Computed values

glassy TeO2, reaction Te-O + HF → Te-F + H-O of one molecule with one Te-O bond, in the cleavage product of an individual 2.22 Å Te–O bond chosen for a low-lying transition state, target Te bearing 4 O, departing O shared by 2 Te, bridging angle 132°; r2SCAN+rVV10 (remark: a learned potential made the glass; other bonds change too; the molecule splits at another bond first); Bader charge on Te at the site of attack: 2.39 e; Bader effective charge of the departing O atom: -1.25 e; net atomic charge of the molecule's F from Bader analysis: -0.76 e; Bader charge on the transferred H atom: 0.64 e